ScTi3Al12 [P4mm] | DFT (r2SCAN) | volume: 16.0 Å³ per atom
NbZrSi2O8 [I-4m2], uniaxial [001] strain of +3.6%, laterally clamped | DFT (PBE) | calculated band gap: 0.00 eV
Ba2TiSnO6 [Fm-3m] | MACE-MPA-0 (machine-learned potential) | formation energy: -2.78 eV per atom
TaMo2ReS8 [Pmm2], under biaxial strain of -1.5% in the (010) plane, other dimensions fixed | vdW-DF-C09 | calculated band gap: 0.00 eV